Calculated properties

Calculations on C$_{3}$H$_{6}$NO$_{2}$⁻ binding to [Cu(H$_{2}$O)$_{4}$]⁺ in water to give [Cu(C$_{3}$H$_{6}$NO$_{2}$)(H$_{2}$O)] with release of 3 H$_{2}$O (ligand, in any protonation state: β-alaninate) with r²SCAN-D4/SMD//B3LYP-D4 with 12 explicit outer waters (remark: the same calculation in ωB97M-V/SMD missed its lab check; the method's mean absolute error on like measurements is 1.9 log units) yield a log K for binding at 25 °C of 7.4. With ωB97M-V//r²SCAN+rVV10, we obtain for the etch step HF(g) → F (on 2 Hf) + H (on 1 O) (HF splitting its H-F bond, starting over Hf and O) on unmodified (001) face of monoclinic-phase HfO$_{2}$ (1.06 nm² cell) (remark: not checked against measurements; the surface is metastable, as it has a lower form) a product energy with respect to the separated reactants of -1.94 eV. Calculations on an In atom (bonded to 6 O at 2.07 to 2.31 Å) in reduced-density amorphous InGaZnO$_{4}$ (ρ = 4.75 g cm⁻³) (defect-free, quenched sample 5) with HSE06 on r²SCAN geometries (remark: such values missed their lab check, which had only other elements; a learned potential made the glass) yield a ¹¹⁵In NMR quadrupolar coupling parameter C_Q of 232 MHz. With rev-vdW-DF2, we obtain for the reaction CH$_{3}$C(CH$_{2}$)CH$_{2}$* + O* → CH$_{3}$C(CH)CH$_{2}$* + OH* on the W(110) surface (remark: this method missed its lab check) a ΔE‡ from the separately adsorbed reactants of 1.39 eV.